Calculated properties

CsIn2Bi2 (I4/mmm); r²SCAN+rVV10; small-sphere absorption in water over the 400–700 nm range 14 μm²/μm³; small-sphere absorption in water over the 700–1350 nm range 5.9 μm²/μm³
Co2NiZn (P4mm); DFT-r2SCAN; small-sphere absorption in water over the 400–700 nm range 15 μm²/μm³; small-sphere absorption in water over the 700–1350 nm range 2.9 μm²/μm³